{"compound": "(-111) facet of monoclinic HfO2 with an added HCl loading of 10.7 per nm² on the formerly bare surface", "system": "recoil ejection of HCl from the surface, E_recoil = 0.4301 eV applied to HCl as a whole along the outward surface normal, no covalent bond to the surface, Cl 2.95 Å below the topmost atom, 1.31 nm² surface cell, 0 K, one trajectory", "method": "r2SCAN molecular dynamics", "remark": "may be off, as the trajectory didn't conserve energy well", "sphere-integrated magnetic moment on the HCl fragment after 292.3 fs [Bohr magnetons]": 0.00, "sphere-integrated magnetic moment on the HCl fragment after 347.8 fs [Bohr magnetons]": 0.00, "sphere-integrated magnetic moment on the HCl fragment after 406.3 fs [Bohr magnetons]": 0.00}